NiSi in Pnma, F-O pair (F off-centre on a vacant Si site and O off-centre on a vacant Ni site), structure type: MnP, supercell size: 96 sites
functional: r²SCAN
remark: the two sharing one site, which wasn't tried, may be lower
F–O separation in the most stable configuration found: 2.47 angstrom

Ga solute at the Σ9(221)[1-10] STGB in fcc Cu, Cu substitutional site, 0.5 Å off the boundary plane, 1 solute/0.77 nm²
functional: r²SCAN
remark: this method missed its lab check
energy of the segregated solute minus that of the solute on a substitutional site in bulk Cu: -0.10 eV

alpha-Al2O3 in R-3c, Pt on Al's site, charge -2, spin 1/2, about C1 symmetry, nucleus: O with 4 Al at 1.86 to 2.01 Å, 2.9 Å from the atom with the most spin
functional: HSE
remark: this charge is never the stable one
¹⁷O principal hyperfine coupling constant (smallest in magnitude): -15.7 MHz
oxygen-17 hyperfine interaction tensor eigenvalue with the middle absolute value: -15.8 MHz
¹⁷O principal hyperfine coupling constant (largest in magnitude): -26.0 MHz
core correction A_1c to the ¹⁷O Fermi-contact hyperfine coupling: 2.28 MHz

Lu-doped InGaZnO4 (R3m, 11.1% of Zn sites substituted, 1.4×10²¹ cm⁻³), crystal with separate Ga and Zn layers, neutral dopants in a periodic supercell, undoped r2SCAN lattice parameters, without SOC
functional: HSE06 on r2SCAN geometries
remark: not checked against measurements
rms electron–defect scattering matrix element of the dopant multiplied by supercell volume Ω, for q = 0.73 Å⁻¹ at 1.51 eV from the conduction band edge: 2 eV Å³